[r2SCAN+rVV10 on rescaled r2SCAN geometries] Ta4N5 (I4/m), H interstitial (H_i), in equilibrium with H2 at 1 bar, compound phases excluded (remark: not checked against measurements): log₁₀ solubility of H (H/host atomic ratio) at 100 °C = -21.2, log₁₀ solubility of H (H/host atomic ratio) at 400 °C = -13.4, log₁₀ solubility of H (H/host atomic ratio) at 800 °C = -9.8
[harmonic transition-state theory on RPBE//rev-vdW-DF2] reaction Ti(N(CH3)2)2Cl2* + SiI3* → Ti(N(CH3)2)2Cl* + SiClI3* on Si/Ti-terminated C54-TiSi2(131) (axes a < b < c) (remark: close to its periodic image, so may depend on the cell's size; the barrier may be far too high, as the top wasn't joined to the reactant; no saddle, as the path falls straight to the products; a reactant or product has no intact minimum): log₁₀(k_1/s⁻¹), forward step, per site with θ = 1 for each adsorbed reactant, T = 200 °C = -2.0, log₁₀(k_1/s⁻¹), forward step, per site with θ = 1 for each adsorbed reactant, T = 300 °C = 0.7, log₁₀(k_1/s⁻¹), forward step, per site with θ = 1 for each adsorbed reactant, T = 400 °C = 2.6
[rev-vdW-DF2] unmodified ZrO2(-111) in the monoclinic phase, ordered monolayer of the sulfonic acid C4H10O3S (R-SO3H → RSO3* + H*, R = butyl, H* on a surface anion), grafting density 2.25 molecules/nm², 1 per simulation cell (remark: this kind of calculation missed its lab check; such tilts were far too large): polar angle of the tail axis measured from the substrate normal = 94 deg
[harmonic transition-state theory on optB88-vdW//rev-vdW-DF2] reaction Ru(dmbd)(CO)3* + O* → Ru(CO)3* + CH3C(CH2)C(CH3)CH2O* on Ru(10-15) precovered with 5.9 O per nm², 1.69 nm² cell, dmbd: 2,3-dimethylbutadiene (remark: the same calculation in rev-vdW-DF2 missed its lab check on clean surfaces' barriers; the layer rearranges into a higher form than its reference, and a lower one may exist; the search may have missed a lower arrangement of the layer; only an estimate, as no saddle converged; may be too fast, as any rise to the separated fragments isn't counted): log₁₀(k_1/s⁻¹), forward step, per site with θ = 1 for each adsorbed reactant, T = 200 °C = -3.4, log₁₀(k_1/s⁻¹), forward step, per site with θ = 1 for each adsorbed reactant, T = 300 °C = 0.2, log₁₀(k_1/s⁻¹), forward step, per site with θ = 1 for each adsorbed reactant, T = 400 °C = 2.7
[GGA-PBEsol] α-cristobalite SiO2(101) with 4.9 single silanols per nm², band of the Mo-O stretch of O bonded to Mo (one mode per cell) at the reacting site before the step O-MoOCl3* + NH3 → O-MoOCl2(NH2)* + HCl (earlier: MoOCl4 binds at O-H and loses Cl as HCl), 1.6 nm² cell (remark: not checked against measurements; rough, from few k-points): I_IR per cell (in-plane, x + y) = 78 km/mol
[HSE] monoclinic hafnium(IV) oxide (P21/c), Al–Ti complex (AlHf–TiHf), charge 0, spin 1/2, about C1 symmetry, nucleus: O with 1 Al at 2.10 Å, 1 Ti at 2.24 Å and 1 Hf at 2.26 Å, with the most spin (remark: a lower, rearranged state exists): principal component of A(¹⁷O) with the smallest absolute value = 77.9 MHz, intermediate-magnitude principal value of the ¹⁷O hyperfine tensor = 80.2 MHz, ¹⁷O A-tensor eigenvalue of largest magnitude = -309 MHz, core contribution to the ¹⁷O Fermi contact term = 112 MHz
[DD-RSH-CAM] Zn4SeS3 (P-43m), Gd incorporated on the Zn sublattice (GdZn), alloy with ordered site occupancies (remark: the carriers may be the host's own; this method missed its lab check; 4f levels left out): transition level (−1/+1) above E_v = 3.51 eV, transition level (−1/+1) below E_c = 0.20 eV
[rev-vdW-DF2] MoH2Cp2 adsorbed on Mo(321) precovered with 6.6 CO per nm², surface cell area 1.67 nm² (remark: this method missed its lab check on clean surfaces; an adsorbate's ring lies on the surface, and has nearly left its metal; it may split as it lands): shift in adsorption energy vs. the clean surface (positive if weaker) = 1.00 eV
[r²SCAN] amorphous In-Ga mixed oxide with a molar In-to-Ga ratio of 1:5, O atom (bonded to 1 In and 3 Ga; 3.84 Å from the defect) at an O vacancy (charge +2; the missing O was bonded to 3 Ga; nearest metals Ga at 2.1 Å, Ga at 2.5 Å, Ga at 2.8 Å, Ga at 3.1 Å and Ga at 3.2 Å) (remark: not checked against measurements; a learned potential made the glass; without the cell's charged background, about 0.2 eV higher per unit of positive charge; with the core hole its sign may differ): initial-state O 1s core-level binding energy shift relative to the O average in the defect-free film = -0.21 eV, initial-state oxygen 1s core-electron binding energy minus that of the same atom without the defect = 0.14 eV
[DD-r2SCAN] zinc-blende gallium monophosphide (F-43m), Li incorporated on the Ga sublattice (LiGa), net magnetization 1 μB (q = -1), 0 μB (q = -2) (remark: such values missed their lab check): effective phonon energy ħΩ in charge state -1, along the -1/-2 configuration coordinate = 15 meV, relaxation energy in charge state -2, from the equilibrium geometry of charge state -1 = 0.19 eV, S (q = -2, from the q = -1 geometry) = 7.6, effective phonon energy ħΩ in charge state -2, along the -1/-2 configuration coordinate = 23 meV, emission linewidth at 0 K for electron capture by the -1 charge state = 0.18 eV
[HSE06-D3//r2SCAN+rVV10] EtOH adsorbed on AlN(10-10), with one F on each top Al and one H on each top N, not dissociated, surface concentration 1.08E14 cm-2 (remark: not checked against measurements): adsorption energy (negative if bound) = -0.82 eV
[HSE] 4H-carborundum, Si–Si complex (SiC–SiC), most stable configuration of each charge state (remark: not checked against measurements): defect level E(+2/+1) − E_v, hydrostatic strain with ΔV/V₀ = -1.5% = 0.906 eV, defect level E(+2/+1) − E_v, hydrostatic strain with ΔV/V₀ = +1.5% = 0.811 eV, thermodynamic transition level ε(+2/+1) relative to the valence band maximum under -2% biaxial strain in the (001) plane = 1.022 eV, thermodynamic transition level ε(+2/+1) relative to the valence band maximum under +2% biaxial strain in the (001) plane = 0.545 eV, (+2/+1) charge transition level above the VBM at -1% strain under uniaxial stress along [100], most favorable defect orientation = 0.931 eV, (+2/+1) charge transition level above the VBM at +1% strain under uniaxial stress along [100], most favorable defect orientation = 0.822 eV